| compound | space group | system | theory | remark | formation energy [eV] |
|---|---|---|---|---|---|
| ordered In0.6Al0.4As0.2Sb0.8 | Cm, no. 8 | neutral indium-on-aluminum antisite (In_Al) (next to 4 Sb), 30-atom cell, μ_i = μ_i(pure element) | PET-OMAD-S (machine-learned potential) | - | 0.1 |
| ordered Ba0.5Ca0.5Al2 | Pmmm, no. 47 | neutral aluminum-on-calcium antisite (Al_Ca), 24-atom cell, μ_i = μ_i(pure element) | PBE | - | 1.8 |
| rhombohedral BaTiO3 | R3m | neutral Ti vacancy, 35-atom cell, from the pure elements | MACE-MPA-0 (machine-learned potential) | - | 13.1 |
| Mg3Zn3S5Se | P3m1, no. 156 | neutral selenium-site vacancy (V_Se), 48-atom cell, μ_i = μ_i(pure element) | PBE+D3 | doubtful: it includes the strain energy of another functional's geometry | 3.5 |
| TiSiC2 | P3m1 | neutral C-on-Si antisite (site 2 of 4), 48-atom cell, from the pure elements | LAK | doubtful: it includes the strain energy of another functional's geometry | 4.4 |
| Hf3Ge2 | P4/mbm, no. 127 | neutral hafnium-site vacancy (V_Hf) (6-fold site), Ge-rich limit, 30-atom supercell | MACE-MPA-0 (machine-learned potential) | - | 1.9 |
| CaSb2 | P21/m | neutral Sb vacancy (8-fold site), 24-atom cell, Sb-rich | r²SCAN | doubtful: it includes the strain energy of another functional's geometry | 0.6 |
| wurtzite CdTe | P6_3mc, no. 186 | neutral tellurium-site vacancy (V_Te), Te-rich limit, 36-atom supercell | PET-OMAD-S (machine-learned potential) | doubtful | 2.5 |
| ordered Sn0.5Si0.5C | P3m1, no. 156 | neutral tin-on-silicon antisite (Sn_Si) (site 3 of 3), 36-atom cell, μ_i = μ_i(pure element) | PBE | doubtful: it includes the strain energy of another functional's geometry | 1.9 |
| In2AlSb3 | P3m1, no. 156 | neutral aluminum self-interstitial (Al_i), 24-atom cell, μ_i = μ_i(pure element) | MACE-MPA-0 (machine-learned potential) | - | 1.4 |
| kappa-Hf9W4S | - | neutral sulfur self-interstitial (S_i), 28-atom cell, μ_i = μ_i(pure element) | r²SCAN | doubtful: it includes the strain energy of another functional's geometry | -2.6 |
| ZnSiO3 | Cm | neutral Si vacancy (5-fold site), 30-atom cell, from the pure elements | PBEsol | - | 10.6 |
| TlCuZrN2 | P-4m2 | neutral Zr interstitial, 40-atom cell, from the pure elements | PET-OMat-S (machine-learned potential) | - | -1.2 |
| ThAu2Al2 | P4/nmm, no. 129 | neutral thorium-site vacancy (V_Th), 30-atom cell, μ_i = μ_i(pure element) | r²SCAN | - | 4.1 |
| Pt2CdSn | P-6m2, no. 187 | neutral tin self-interstitial (Sn_i), 32-atom cell, μ_i = μ_i(pure element) | PBE | - | 0.3 |
| TaMoS4 | P-6m2 | neutral Mo-on-Ta antisite, 24-atom cell, from the pure elements | LDA | doubtful: it includes the strain energy of another functional's geometry | 0.4 |